MoCl5 adsorbed on a full inhibitor layer of methanethiol (bound by MeSH + OH* → CH3S* + H2O; 4.5 per nm²), less one molecule per cell, on amorphous Al2O3 surface with an OH density of 7.2 nm⁻² (slab cell with a surface area of 1.11 nm²) was studied in r²SCAN+rVV10 (remark: one patch of a glass that a learned potential made; the slab has a lower form), where its shortest distance from the molecule's Cl to the surface's H equals 2.07 Å, its shortest distance from the molecule's Mo to an inhibitor's S equals 2.43 Å, its height of the precursor's Mo above the undisturbed layer's top heavy atom equals 0.1 Å and its net Bader charge of the adsorbed molecule equals -0.41 e.
HfCl4 adsorbed on a full inhibitor layer of butylamine (bound by BuNH2 + OH* → C4H10N* + H2O; 4.2 per nm²) on amorphous HfO2 surface with an OH density of 6.7 nm⁻² (slab cell with a surface area of 1.19 nm²) was studied in r²SCAN+rVV10 (remark: it binds more strongly between the inhibitors; one patch of a glass that a learned potential made), where its shortest distance from the molecule's Cl to the surface's H equals 2.27 Å, its shortest distance from the molecule's Hf to an inhibitor's N equals 2.23 Å, its height of the precursor's Hf above the undisturbed layer's top heavy atom equals -1.6 Å and its net Bader charge of the adsorbed molecule equals -0.15 e.
Within r²SCAN+rVV10, MoCl5 adsorbed on a full inhibitor layer of butylphosphonic acid (bound by BuPO3H2 + OH* → PC4H10O3* + H2O; 3.4 per nm²), less one molecule per cell, on amorphous SiO2 with 4.1 OH per nm² (1.45 nm² cell) (remark: one patch of a glass that a learned potential made; the slab has a lower form) is found to have a shortest distance from the molecule's Cl to the surface's H of 2.18 Å, a shortest distance from the molecule's Mo to an inhibitor's O of 2.05 Å, a height of the precursor's Mo above the undisturbed layer's top heavy atom of -3.0 Å and a net Bader charge of the adsorbed molecule of -0.15 e.
MoCl5 adsorbed on a full inhibitor layer of hexafluoroacetylacetone (enol) (bound by Hhfac + NH2* → C5HO2F6* + NH3; 1.7 per nm²) on a-Si3N4 surface bearing 4.3 NH2 groups and 4.3 NH groups per nm² (slab cell with a surface area of 1.16 nm²) was studied in r²SCAN+rVV10 (remark: one patch of a glass that a learned potential made; the slab has a lower form), where its shortest distance from the molecule's Cl to the surface's H equals 2.66 Å, its height of the precursor's Mo above the undisturbed layer's top heavy atom equals -0.4 Å and its net Bader charge of the adsorbed molecule equals -0.20 e.
Within r²SCAN+rVV10, HfCl4 adsorbed on a full inhibitor layer of (dimethylamino)trimethylsilane (bound by SiMe3(NMe2) + H* → SiC3H9* + C2H7N; 2.5 per nm²), less one molecule per cell, on a-Si2N2O with NH2, OH and NH surface densities of 1.7, 3.4 and 3.4 nm⁻² (slab cell with a surface area of 1.18 nm²) (remark: one patch of a glass that a learned potential made; the slab has a lower form) is found to have a shortest distance from the molecule's Cl to the surface's H of 2.47 Å, a shortest distance from the molecule's Hf to an inhibitor's C of 2.79 Å, a shortest distance from the molecule's Hf to the surface's O of 2.26 Å, a height of the precursor's Hf above the undisturbed layer's top heavy atom of -1.1 Å and a net Bader charge of the adsorbed molecule of -0.10 e.
Within r²SCAN+rVV10, dichlorobis(cyclopentadienyl)hafnium adsorbed on H/O/TiN(111) with a full O layer on the next-layer N sites and an H:O ratio of 1:3, H sitting on O (slab cell with a surface area of 0.93 nm²) is found to have a shortest distance from the molecule's Cl to the surface's H of 2.18 Å and a net Bader charge of the adsorbed molecule of 0.04 e.
MoCl5 adsorbed on a full inhibitor layer of butylphosphonic acid (bound by BuPO3H2 + OH* → PC4H10O3* + H2O; 1.4 per nm²), less one molecule per cell, on amorphous WO3 with an OH density of 4.1 nm⁻², as a model of native W oxide (slab cell with a surface area of 1.46 nm²) was studied in r²SCAN+rVV10 (remark: one patch of a glass that a learned potential made), where its shortest distance from the molecule's Cl to the surface's H equals 2.05 Å, its shortest distance from the molecule's Mo to an inhibitor's O equals 2.03 Å, its height of the precursor's Mo above the undisturbed layer's top heavy atom equals -0.3 Å and its net Bader charge of the adsorbed molecule equals -0.14 e.
HfCl4 adsorbed on a full inhibitor layer of acetic acid (bound by AcOH + OH* → C2H3O2* + H2O; 3.8 per nm²), less one molecule per cell, on disordered RuO2 layer on Ru(0001), with 3.8 OH per nm² (a model of ruthenium's native oxide) (1.57 nm² cell) was studied in r²SCAN+rVV10 (remark: a better pose may have been missed; one patch of a glass that a learned potential made; the reference layer relaxed to a lower form), where its shortest distance from the molecule's Cl to the surface's H equals 2.48 Å, its shortest distance from the molecule's Cl to the surface's Ru equals 2.44 Å, its shortest distance from the molecule's Hf to the surface's O equals 1.97 Å, its height of the precursor's Hf above the undisturbed layer's top heavy atom equals -1.4 Å and its net Bader charge of the adsorbed molecule equals 0.00 e.
Within r²SCAN+rVV10, MoO2Cl2 adsorbed on a full inhibitor layer of (dimethylamino)trimethylsilane (bound by SiMe3(NMe2) + H* → SiC3H9* + C2H7N; 3.0 per nm²), less one molecule per cell, on hydroxylated monoclinic ZrO2(-111), with 4.5 bridging OH per nm² (1.33 nm² cell) is found to have a shortest distance from the molecule's Cl to the surface's H of 2.29 Å, a shortest distance from the molecule's O to the surface's Zr of 2.23 Å, a shortest distance from the molecule's Mo to the surface's O of 2.04 Å, a height of the precursor's Mo above the undisturbed layer's top heavy atom of -1.2 Å and a net Bader charge of the adsorbed molecule of -0.20 e.